r2SCAN run on FeCoSi4 (R-3m), Ga_Fe, 1 of 4 replaced (remark: doubtful: it includes the strain energy of another functional's geometry) finished: energy of substitution = 0.85 eV
MACE-MPA-0 (machine-learned potential) run on GeSi5N8 (Pm), C_N (site 6 of 8), 1 of 24 replaced finished: energy of substitution = 2.68 eV
PBEsol run on FePtNi6 (Fm-3m), Co_Fe, 1 of 4 replaced finished: energy of substitution = 0.40 eV
PBE run on In3GaBr3 (Pm-3m), Sn_Ga, 1 of 4 replaced finished: energy of substitution = -0.51 eV
rVV10 run on Ge5Si11 (Pm), Ga_Ge (site 3 of 5), 1 of 10 replaced (remark: doubtful: it includes the strain energy of another functional's geometry) finished: energy of substitution = 0.25 eV
PET-OMat-S+D3(BJ) (machine-learned potential) run on Ga4SeS3 (P3m1), Br_Se, (0001)-oriented, in-plane biaxial strain of -2.4%, 1 of 4 sites doped finished: energy of substitution = 0.13 eV
SevenNet-0+D3(BJ) (machine-learned potential) run on T2-MgAl2C2 (P-3m1), Pb_Al, 1 of 12 replaced finished: energy of substitution = 4.33 eV
r2SCAN run on 2H-AlP, Sb_P, 1 of 18 replaced (remark: doubtful: it includes the strain energy of another functional's geometry) finished: energy of substitution = 1.52 eV
SevenNet-l3i5 (machine-learned potential) run on Mg2SSe (P3m1), P_Se (site 1 of 2), 1 of 8 replaced finished: energy of substitution = 2.09 eV
PBEsol run on ZrSiC2 (P3m1), B substituting for C (site 2 of 6), 1 in 24 finished: energy of substitution = 1.27 eV
SevenNet-0 (machine-learned potential) run on Ta4Co2N (Fd-3m), Cu_Co, 1 of 8 replaced finished: energy of substitution = 0.37 eV
MACE-MPA-0 (machine-learned potential) run on Sn2Si3Ge5 (Cm), In_Si (site 2 of 3), 1 of 9 replaced finished: energy of substitution = 0.23 eV
r²SCAN+D3(BJ) run on CsKHCl (P4mm), Se_Cl, 1 of 8 replaced (remark: doubtful: it includes the strain energy of another functional's geometry) finished: energy of substitution = 3.25 eV
r2SCAN run on orthorhombic CaH2, Sc_Ca, 1 of 8 replaced finished: energy of substitution = 1.14 eV
PBEsol run on Bi2InSbTe6, S_Te (site 2 of 6) in a sheet, 1 of 12 replaced finished: energy of substitution = -0.15 eV
PBEsol run on ZnBi2SnO6 (R3), Ti_Bi (site 2 of 2), 1 of 8 replaced finished: energy of substitution = -2.86 eV